DFT results

r2SCAN+rVV10 run on one molecule of O2 on a suspended monolayer h-BN membrane lacking one nitrogen atom and the three atoms bonded to it (all 6 pore-rim atoms replaced by oxygen) (remark: r2SCAN+rVV10 missed its lab check on the few such cases measured) finished: transition-state energy ETS for crossing the membrane, relative to the free gas = 0.37 eV, physical adsorption energy (negative = energetically favorable) = -0.148 eV, energy barrier Eb for crossing the membrane from the physisorption well = 0.52 eV
r2SCAN on r2SCAN+rVV10 geometries run on Si3N4(0001) (β phase, NH2: 6.0 nm⁻², NH: 6.0 nm⁻²), N atom (in C4H14N3Ti; bonded to 2 H and Ti; donating an H bond to N) of the adsorbed product of the step N-Ti(NMe2)3* + NH3 → N-Ti(NH2)(NMe2)2* + HNMe2 (earlier: Ti(NMe2)4 binds at N-H and loses NMe2 as HNMe2), at a coverage of 0.67/nm² (remark: the product may have lower forms) finished: ground-state QTAIM charge of N = -1.38 e, Q_Bader of N (final state, incl. core-hole charge) = -1.28 e, Bader electron gain ΔN of the adsorbate in response to core ionization (overestimates the transferred charge) = 0.17
PBE0-D3(BJ)//ωB97X-D3(BJ) run on gas-phase dissociative ionization e⁻ + NbMe2 → NbMe⁺ + CH3 + 2 e⁻ (remark: not checked against measurements) finished: reaction threshold energy from thermochemistry at 0 K = 9.49 eV
r2SCAN run on amorphous gallium-zinc oxide (1:1 Ga:Zn), O atom (bonded to 2 Ga and 1 Zn; 3.27 Å from the defect) at an O vacancy (charge +2; the missing O was bonded to 1 Ga and 2 Zn; nearest metals Ga at 1.8 Å, Zn at 2.1 Å, Zn at 2.2 Å, Ga at 3.2 Å and Zn at 3.5 Å) (remark: such values missed their lab check; a learned potential made the glass; the sign means little, as η is near 1) finished: nuclear quadrupole coupling constant C_Q of ¹⁷O = -4.86 MHz, quadrupolar asymmetry parameter ηQ = 0.91
HSE06 run on interstitially incorporated H close to where the SiO2 film meets the 4H-SiC(1-100) substrate, 0.1 Å into the 4H-SiC from interface 1, bonded to 1 O at charge +1, bonded to 1 O at charge -1 (remark: one site in one model) finished: net spin magnetic moment in charge state 0 = 1 μB, H–C bond length, the shortest bond of the H atom, in charge state 0 = 1.097 angstrom, intrinsic atomic orbital charge, H atom, q = 0 = 0.21 e, maximum Hirshfeld spin moment on a single atom (Si), charge state 0 = 0.62 μB
PBEsol on HSE06 geometries run on polar orthorhombic hafnium oxide in #29, V_O–V_Hf center, charge -1, spin 1/2, on the O site with 3 Hf at a mean 2.10 Å, about C1 symmetry, nucleus: Hf with 8 O at 2.05 to 2.71 Å, 2.71 Å from the atom with the most spin (remark: this charge is never the stable one; the electron may be partly the host's own; the isotropic part lacks core polarization) finished: isotropic hyperfine coupling constant of ¹⁷⁷Hf = -6.10 MHz, axial part (A∥ − A_iso)/2 of the ¹⁷⁷Hf hyperfine tensor = -0.20 MHz
r2SCAN-D4//ωB97X-D3(BJ) run on gas-phase dissociative electron attachment e⁻ + MoCp(OH) → Mo(OH) + Cp⁻ (remark: not checked against measurements) finished: reaction threshold energy from thermochemistry at 0 K = 2.09 eV
r2SCAN+rVV10 run on wurtzite Al0.75Sc0.25N alloyed with Y at 16.7% of the cation sites, (0001) layer biaxially strained by -1%, one Al28Sc12Y8N48 quasirandom cell, no configurational averaging finished: Al effective coordination number = 3.9, average bond length of Al = 1.910 angstrom, Y effective coordination number = 4.0, average bond length of Y = 2.209 angstrom, Sc effective coordination number = 4.0, average bond length of Sc = 2.088 angstrom